DFT results

RPBE ΔSCF on r2SCAN+rVV10 geometries gives an N atom (in C2H6N; bonded to 2 C, and to Ti of the surface) of the adsorbed product of the step Hf(NMe2)4 → Hf(NMe2)3* + NMe2* on bare TiN(100) (coverage 0.86 per nm²) (remark: its lab check passed, but had no case like this; the program warned about the relaxation's electronic state; the product may have lower forms; the hole is probably overscreened in this small cell) a N 1s binding energy (referenced to the Fermi level, calibrated to one measured line) of 397.96 eV and a N 1s core-level shift with respect to the substrate line of 0.74 eV.

PBEsol ΔSCF on r2SCAN+rVV10 geometries predicts that a surface N atom (bonded to 2 H and 2 Si; donating 2 H bonds to N; 1.4 Å below the adsorbate-free surface's top heavy atom) beside the adsorbed product of the step N-H* + WF6 → N-WF5* + HF on β-Si3N4(0001) termination carrying 6.0 NH2 + 6.0 NH per nm² (θ = 0.67 nm⁻²) (remark: its lab check passed, but had no case like this; the product may have lower forms) has a N 1s core-level binding energy (CLBE, from the surface's pre-adsorption vacuum level, aligned to one measured peak) of 402.89 eV and a N 1s core-level shift with respect to the substrate line of 2.33 eV.

PBEsol ΔSCF on r2SCAN+rVV10 geometries predicts that a surface N atom (bonded to 2 H and Ga; accepting 2 H bonds from N, donating an H bond to N; level with the surface's top heavy atom; one of 6 alike) of GaN(10-10) with one NH2 adsorbed at each top-layer Ga site and one H at each top-layer N site (remark: its lab check passed, but had no case like this) has a N 1s ionization potential (IP, relative to vacuum, aligned to one experimental line) of 401.98 eV and a N 1s core-level shift with respect to the substrate line of 0.75 eV.

r2SCAN ΔSCF on r2SCAN+rVV10 geometries gives an N atom (in CH4Cl2HfN; bonded to H, C and Hf; accepting an H bond from O) of the adsorbed product of the step O-HfCl3* + MeNH2 → O-HfCl2(NHMe)* + HCl (earlier: HfCl4 binds at O-H and loses Cl as HCl) on SiO2(101) (α-cristobalite, single SiOH: 4.9 nm⁻²) (θ = 0.61 nm⁻²) (remark: its lab check passed, but had no case like this; the product may have lower forms) a N 1s core-level binding energy (CLBE, from the surface's pre-adsorption vacuum level, aligned to one measured peak) of 403.78 eV.

HSE06 ΔSCF on r2SCAN+rVV10 geometries predicts that a surface N atom (bonded to 3 Al, and to Hf of the adsorbate; level with the adsorbate-free surface's top heavy atom; one of 2 alike) beside intact adsorbed HfCl4 on bare AlN(10-10) (coverage 1.08 per nm²) (remark: its lab check passed, but had no case like this) has a N 1s core-level binding energy (CLBE, from the surface's pre-adsorption vacuum level, aligned to one measured peak) of 401.46 eV and a N 1s core-level shift with respect to the substrate line of 0.34 eV.

r2SCAN ΔSCF on r2SCAN+rVV10 geometries gives an N atom (bonded to 2 H and C, and to Ru of the surface; donating an H bond to O) of intact adsorbed aniline on Ru(0001) with a quarter monolayer of atomic oxygen adsorbed at hcp hollows in a (2×2) arrangement (θ = 0.99 nm⁻²) (remark: its lab check passed, but had no case like this) a N 1s binding energy (referenced to the Fermi level, calibrated to one measured line) of 399.94 eV.

RPBE ΔSCF on r2SCAN+rVV10 geometries gives an N atom (in NH2; bonded to 2 H, and to 2 Mo of the surface) of the adsorbed product of the step NH3 → NH2* + H* (NH3 dissociates at a bond to H) on Mo(110) surface with a 1/2 ML (2×1) oxygen overlayer in threefold sites (θ = 0.89 nm⁻²) (remark: the product may have lower forms) a N 1s binding energy (referenced to the Fermi level, calibrated to one measured line) of 398.05 eV.

PBEsol ΔSCF on r2SCAN+rVV10 geometries predicts that an N atom (bonded to 2 C, and to Hf of the surface) of intact adsorbed imidazole on amorphous HfO2 with 6.7 OH per nm² (coverage 0.84 per nm²) (remark: its lab check passed, but had no case like this; one small patch, and a learned potential made the glass) has a N 1s core-level binding energy (CLBE, from the surface's pre-adsorption vacuum level, aligned to one measured peak) of 404.04 eV.

RPBE ΔSCF on r2SCAN+rVV10 geometries gives an N atom (bonded to H and 2 C, and to Al of the surface) of intact adsorbed HNEt2 on bare, unpassivated (110) NiAl (θ = 1.08 nm⁻²) (remark: its lab check passed, but had no case like this) a N 1s binding energy (referenced to the Fermi level, calibrated to one measured line) of 400.00 eV.